Calculated properties

a Ga dangling bond (backed by three N) with added CH3 near the interface of Si3N4 on the polar faces of GaN, 0.6 Å into the GaN from interface 1, the Ga face, (0001), of GaN against Si3N4
functional: HSE06
remark: one site in one model; shallow levels aren't counted; a lower structure may be missing; the carrier is trapped on other atoms nearby; its depth differs with its charge
stable charge with the Fermi level at the VBM of GaN: 1 e
stable charge with the Fermi level at the CBM of GaN: 0.00 e

Ga-on-Si substitution near the SiO<sub>2</sub>/polar GaN interfaces, 1.3 Å into amorphous SiO<sub>2</sub> from interface 2 (N face, (000-1), of GaN), site bonded to 1 N + 3 O
functional: r2SCAN
remark: one site in one model; shallow levels aren't counted
stable charge with the Fermi level at the VBM of GaN: 1 e
stable charge with the Fermi level at the CBM of GaN: -1 e